At the HSE level, a (110)-oriented slab of intermetallic IrRhZnSn (about 9 Å thick, with platinum in place of the outermost iridium) shows a DOS near EF (about ±0.2 eV) of 0.206 states/eV per atom.
According to r2SCAN+D3(BJ)+SOC, a Ti3Pd3Ge2Si(10-10) slab (space group P-62m) (11.3 Å thick layer) has a DOS near EF (about ±0.2 eV) of 0.807 states/eV per atom.